Calculations on a surface Al atom (bonded to 5 O, and to Br of the adsorbate; 2.0 Å below the adsorbate-free surface's top heavy atom) beside intact adsorbed HfBr4 on amorphous Al2O3 with 7.2 OH per nm² (coverage 0.90 per nm²) with HSE06 ΔSCF on r²SCAN+rVV10 geometries (remark: its lab check passed, but had no case like this; one small patch, and a learned potential made the glass; the surface is metastable, as it has a lower form; a bond of the surface opens) yield a binding energy offset of the aluminum 2p3/2 photoemission peak from the substrate's own peak of 0.53 eV.